Computed values

| crystal | symmetry | method | calculated E_g^dir [eV] |
|---|---|---|---|
| Mg₂SrCs₂S₄ | C2/m, no. 12 | LDA | 2.761 |